According to hybrid DFT (HSE06), an orthorhombic BaYNO(100) slab (Pca2<sub>1</sub>) (t<sub>film</sub> = 10.7 Å) has a conduction band minimum below the vacuum level of 1.21 eV. At the DFT-PBEsol level, a tetragonal Pd<sub>6</sub>SnTe<sub>2</sub>(100) slab (I4mm) (t<sub>film</sub> = 4.0 Å) shows an E<sub>surf</sub> of 1.09 J/m2.